Al3 Pd2 (P-3m1, no. 164) | PBEsol on rescaled r²SCAN geometries (remark: not checked against measurements) | area-normalised bulk conductance in the ballistic limit ([0001] direction, 300 K): 0.460 ×10¹⁵ S/m²
N1 Ta1 (Fm-3m, no. 225) | RPBE on rescaled r²SCAN geometries (remark: not checked against measurements) | area-normalised bulk conductance in the ballistic limit ([10-1] direction, 300 K): 1.62 ×10¹⁵ S/m²